Relaxed structures from a DFT study of Al on Ga's site next to Al on Ga's site in Ga2O3 (C2/m); on the Ga site with 6 O at 1.94 to 2.08 Å

They can include metastable forms, forms that only their symmetry keeps from distorting, and reference structures, such as a clean host or a free molecule. Many lattices were held, and may come from another functional. Learned potentials proposed many of the starting structures, and made any amorphous part.

A supercell with the defect (2 Al, 66 Ga and 102 O atoms), relaxed in r2SCAN:
170
Lattice="-3.3507 -4.5598 -11.2842 -1.3888 -12.1593 5.641 -10.8679 6.0797 -5.6454" pbc="T T T"
Ga -13.492 1.514 -15.273
O -13.046 -4.565 -13.49
O -13.041 -1.517 -13.497
O -13.048 1.52 -13.491
Ga -10.184 -3.036 -12.955
Ga -10.184 0.008 -12.976
O -9.188 -4.557 -12.662
O -9.19 -1.514 -12.673
Ga -13.395 -6.09 -12.332
Ga -13.4 -3.039 -12.334
Ga -13.403 0.002 -12.33
O -11.511 0.002 -11.652
O -11.516 -6.094 -11.642
O -5.381 -4.565 -11.649
O -11.516 -3.042 -11.645
O -13.563 -7.621 -10.926
O -7.444 -6.083 -10.929
O -13.568 -4.566 -10.929
O -7.442 -3.042 -10.933
O -13.57 -1.518 -10.93
Al -11.688 -10.648 -10.278
Ga -11.689 -7.626 -10.232
Ga -5.553 -6.08 -10.24
Ga -11.683 -4.568 -10.24
Ga -5.546 -3.044 -10.245
Ga -11.679 -1.517 -10.245
Ga -11.671 1.528 -10.242
O -9.784 -7.607 -9.92
O -3.648 -6.073 -9.906
O -9.775 -4.565 -9.916
O -9.77 -1.519 -9.919
O -9.764 1.532 -9.897
Ga -8.807 -9.14 -9.633
Ga -8.782 -6.089 -9.624
Ga -8.778 -3.043 -9.625
Ga -8.776 0.003 -9.627
O -12.003 -12.094 -9.12
O -12.018 -9.196 -9.12
O -5.907 -7.601 -9.081
O -12.041 -6.094 -9.081
O -5.914 -4.559 -9.084
O -12.033 -3.041 -9.084
O -5.902 -1.523 -9.086
O -12.027 0.005 -9.085
O -12.021 3.049 -9.072
O -8.323 -12.153 -7.862
O -8.325 -9.128 -7.858
O -8.304 0.015 -7.851
O -8.319 -6.085 -7.846
O -8.315 -3.038 -7.848
Ga -5.432 -10.646 -7.305
Ga -11.579 -9.135 -7.333
Ga -5.439 -7.601 -7.305
Ga -11.57 -6.084 -7.303
Ga -5.441 -4.56 -7.31
Ga -11.566 -3.037 -7.308
Ga -5.443 -1.519 -7.308
Ga -11.564 0.008 -7.308
Ga -11.54 3.06 -7.297
O -4.435 -12.167 -7.011
O -10.575 -10.641 -7.001
O -4.439 -9.121 -7.014
O -10.583 -7.613 -7.035
O -4.444 -6.08 -7.013
O -10.577 -4.561 -7.012
O -4.446 -3.039 -7.014
O -10.571 -1.515 -7.017
O -10.563 1.527 -7.012
O -10.51 4.563 -6.985
Ga -8.668 -13.676 -6.695
Ga -8.669 -10.64 -6.689
Ga -8.675 -7.607 -6.689
Ga -8.668 -4.56 -6.686
Ga -2.538 -3.042 -6.686
Ga -8.663 -1.51 -6.692
Ga -8.659 1.546 -6.699
O -6.774 -13.682 -6.007
O -6.775 -10.642 -6.005
O -12.905 -9.119 -6.009
O -6.781 -7.603 -6.006
O -12.908 -6.076 -5.999
O -6.778 -4.561 -6.003
O -6.779 -1.514 -6.003
O -6.784 1.541 -6.007
O -8.828 -12.164 -5.292
O -8.832 -9.119 -5.281
O -8.836 -6.082 -5.28
O -2.699 -4.556 -5.281
O -8.831 -3.038 -5.287
O -2.703 -1.518 -5.282
O -8.83 0.014 -5.289
O -8.831 3.109 -5.307
Ga -6.941 -12.16 -4.603
Ga -6.943 -9.117 -4.601
Ga -13.066 -7.599 -4.601
Ga -6.946 -6.08 -4.601
Ga -6.947 -3.039 -4.598
Ga -6.949 0.012 -4.6
Ga -6.95 3.067 -4.601
O -5.023 -15.209 -4.276
O -5.033 -12.161 -4.273
O -5.035 -9.119 -4.273
O -11.16 -7.599 -4.29
O -5.037 -6.077 -4.275
O -11.155 -4.569 -4.259
O -5.039 -3.038 -4.273
O -11.158 -1.524 -4.27
O -5.042 0.007 -4.275
O -11.156 1.525 -4.278
Ga -4.038 -13.682 -3.979
Ga -4.038 -10.639 -3.98
Ga -10.157 -9.106 -3.957
Ga -4.042 -7.597 -3.978
Ga -10.16 -6.09 -3.956
Ga -4.04 -4.557 -3.981
Ga -10.162 -3.045 -3.978
Ga -4.045 -1.515 -3.982
Ga -10.166 0 -3.982
Ga -10.163 3.048 -3.991
O -7.303 -10.639 -3.441
O -7.298 -7.599 -3.44
O -7.307 -4.561 -3.435
O -7.3 -1.514 -3.442
O -7.31 1.541 -3.448
O -3.567 -13.68 -2.204
O -3.577 -10.637 -2.202
O -9.718 -9.044 -2.17
O -3.565 -7.601 -2.204
O -9.733 -6.145 -2.171
O -3.573 -4.559 -2.205
O -9.685 -3.06 -2.201
O -3.581 -1.52 -2.206
O -3.577 1.523 -2.209
Ga -6.829 -10.635 -1.667
Ga -6.853 -7.595 -1.657
Ga -6.833 -4.567 -1.658
Ga -6.829 -1.522 -1.666
O -5.836 -12.157 -1.373
O -5.843 -9.11 -1.37
O -5.831 -6.086 -1.381
O -11.948 -4.566 -1.363
O -5.84 -3.046 -1.371
Ga -3.924 0.001 -1.05
Ga -3.926 -12.159 -1.044
Ga -3.929 -9.117 -1.041
Al -10.048 -7.592 -1.013
Ga -3.925 -6.081 -1.047
Ga -10.042 -4.587 -1.046
Ga -3.925 -3.042 -1.045
O -2.036 -9.118 -0.355
O -8.206 -7.545 -0.366
O -2.035 -6.077 -0.358
O -2.031 -3.035 -0.362
O -8.165 -4.629 -0.34
O -4.092 -10.636 0.36
O -4.097 -7.594 0.361
O -10.178 -6.135 0.359
O -4.099 -4.565 0.36
Ga -2.198 -10.644 1.05
Ga -2.203 -7.603 1.046
Ga -2.204 -4.56 1.045
O -6.486 -6.083 1.337
O -6.434 -9.114 1.357
Ga -5.455 -7.584 1.649
Ga -5.434 -10.632 1.659
O -2.545 -12.165 2.216
O -2.55 -9.124 2.207
O -2.547 -6.082 2.204
Ga -2.06 -12.175 3.989
Ga -2.08 -9.129 3.98
